Simulation summary

With rev-vdW-DF2, we obtain for the reaction cyclo[CH(O)CHCH2CH2CHCH]* → chd* + O* on Ir(211) (chd: 1,3-cyclohexadiene) an O-C separation at the saddle point for the dissociating bond of 1.90 angstrom, an absolute value of the transition-state imaginary frequency, frozen slab of 266 cm⁻¹, a transition-state net Bader charge of the adsorbate of -0.65 e and a ΔE_ZPE‡ for the forward reaction of -0.04 eV. Calculations on the reaction cyclo[CH(O)CH2CH2CHCHCH2CH2CH]* → cod* + O* on Rh(211) (cod: 1,5-cyclooctadiene) with rev-vdW-DF2 yield an O-C separation at the saddle point for the dissociating bond of 1.97 angstrom, an absolute value of the transition-state imaginary frequency, frozen slab of 466 cm⁻¹, a transition-state net Bader charge of the adsorbate of -0.57 e and a ΔE_ZPE‡ for the forward reaction of -0.01 eV. Calculations on *CO₂ → *CO + *O on the Al/Ir-terminated IrAl(110) facet with rev-vdW-DF2 yield an O-C separation at the saddle point for the dissociating bond of 1.77 angstrom, an absolute value of the transition-state imaginary frequency, frozen slab of 332 cm⁻¹, a transition-state net Bader charge of the adsorbate of -1.20 e and a ΔE_ZPE‡ for the forward reaction of -0.05 eV. With rev-vdW-DF2, we obtain for the elementary step CO₂* + * → CO* + O* on tetragonal MoSi₂(112) with Si termination an O-C separation at the saddle point for the dissociating bond of 2.08 angstrom, an absolute value of the transition-state imaginary frequency, frozen slab of 244 cm⁻¹, a transition-state net Bader charge of the adsorbate of -1.56 e and a ΔE_ZPE‡ for the forward reaction of -0.05 eV.